DFT results

crystal; system; theory; highest normal-mode frequency (harmonic) [cm-1]
aqueous [Au(C2O4)2]⁻; "square planar, singlet, ligand bound by 4 carboxyl O; ligand, in any protonation state: oxalate"; B3LYP-D4/C-PCM with no outer waters; 1780